Computed values

Crystal & Symmetry & Case & Theory & Debye temperature Θ$_{D}$ from the average sound velocity [K] \\
\hline
tetragonal LiZn$_{2}$AlSe$_{4}$ & I$\bar{4}$ & on the lattice of LiCd2AlSe4 & PBEsol & 263.4 \\
TlGeBiI6 & P312 & - & PBEsol & 92.19 \\